Crystal  Symmetry  Functional  Static index of refraction (electronic only)  ion-clamped dielectric constant  Index of refraction at 589 nm  Double refraction at long wavelengths  Δn(589 nm)  Direct optical absorption onset E$_{onset}$ at 1 μm⁻¹ [eV]
KLi$_{6}$IrO$_{6}$  No. 166  r2SCAN shifted to the HSE06 gap  2.06  4.26  2.27  0.153  1.219  1.80
SrPb2GeTe4  P2/m  r2SCAN+rVV10 shifted to the HSE06 gap  4.19  17.5  5.80  0.102  0.783  1.38